Simulation summary

| formula | symmetry | system | method | remark | result |
|---|---|---|---|---|---|
| CdHe₂SnF₆ | No. 225 | - | PBEsol | - | V/N 14.8 A^3/atom |
| Ca₄AlCo₃O₁₀ | No. 8 | - | HSE06 | doubtful: it includes the strain energy of another functional's geometry | E_form -2.33 eV per atom |
| ordered Sc₀.₅Al₀.₅N | No. 129 | at 1.5 GPa | PBEsol | doubtful: the gap is so narrow that the bands may be crossed or inverted | calculated smallest direct gap 0.106 eV |
| Hf₂CoN | No. 63 | -1.6% uniaxial strain along [010] | PET-MAD-S 1.6 (machine-learned potential) | - | V/N 13.6 A^3/atom |
| MoV₂N | No. 129 | - | r2SCAN | - | volumetric mass density 7.571 g cm⁻³; average distance from each atom to its closest neighbor 2.186 Å; a-axis lattice constant 2.992 Å; unit-cell edge length c 10.38 Å; average Mo-site bond length (5 nearest neighbors) 2.173 Å |
| ordered GaTe₀.₂₅Se₀.₂₅S₀.₅ | No. 8 | +2% biaxial strain in the (100) plane | HSE06+D3(BJ) | - | lowest zone-center optical phonon frequency (negative if imaginary) 60.43 cm^-1 |
| Rb₂TiBr₂Cl₄ | No. 139 | - | r2SCAN | doubtful | electron band mass 2.42 mₑ |
| Ga₂Te₃ | No. 109 | - | PBEsol | without LO-TO splitting | highest-frequency Γ mode without LO–TO splitting 253 cm^-1 |
| ordered Cd₀.₅Hg₀.₅S | No. 122 | +0.5% biaxial strain in the (100) plane | SevenNet-0+D3(BJ) (machine-learned potential) | without LO-TO splitting | highest-frequency Γ mode without LO–TO splitting 277 cm^-1 |
| RhSn₂ | No. 225 | - | PBEsol | - | lowest zone-center optical phonon frequency (negative if imaginary) 143.3 cm^-1 |
| CrSn4 | Im-3m | on the lattice of CrAl4 | GAM | - | net spin moment 0.37 μB/atom |
| ZrSi₄C₅ | No. 82 | - | r2SCAN | - | E_form -0.22 eV per atom |